Computed values

At the DD-RSH-CAM level, Sc on Ga's site in Ga7AlAs8 (F-43m) (an ordered alloy, on the 24g site with 4 As neighbours at a mean 2.46 Å) shows a shortest Sc–As separation, defect charge 0 of 2.57 Å and a scandium displacement from the lattice site in the 0 charge state of 0.07 Å.